| Crystal | Space group | Theory | ⟨dNN⟩ (Sn site, 12-fold coordination) [angstrom] |
|---|---|---|---|
| Mg4In4Sn | Cm | DFT (r2SCAN) | 3.247 |
| PtCoSn intermetallic | No. 12 | DFT (PBEsol) | 2.815 |